DFT results

ωB97M-V with measured sublimation enthalpies predicts that the reaction 6 AlH3(N(CH3)3)(g) + WCl6(g) → W(s) + 6 AlCl(g) + 6 N(CH3)3(g) + 9 H2(g) (remark: this method missed its lab check) has a reaction enthalpy at 298 K of 2.37 eV.

ωB97M-V with measured sublimation enthalpies and rev-vdW-DF2's formation energy of the solid predicts that the reaction Sc(Me-amd)Cp2(g) + 15/8 SiH2Cl2(g) → ScSi(s) + 5/2 CpH(g) + 7/8 SiHCl3(g) + 3/2 HCN(g) + 17/8 H2(g) + 1/4 N2(g) + 9/8 HCl(g) (Me-amd: N,N'-dimethylacetamidinate) (remark: this method missed its lab check) has a reaction enthalpy at 298 K of 6.04 eV.

ωB97M-V with measured sublimation enthalpies gives the reaction of Mo(C₆H₆)₂ gas with 18 N₂H₄ gas to form solid molybdenum, 12 HCN(g) and 24 NH₃(g) (remark: this method missed its lab check) a reaction enthalpy at 298 K of -14.93 eV.

ωB97M-V with measured sublimation enthalpies gives the reaction Ir(C2H4)2Cp(g) + 11/4 O3(g) → Ir(s) + 3/4 CpH(g) + 2 C2H4(g) + 5/4 CO2(g) + 11/4 O2(g) + 1/4 H2O(g) (remark: this method missed its lab check) a reaction enthalpy at 298 K of -11.07 eV.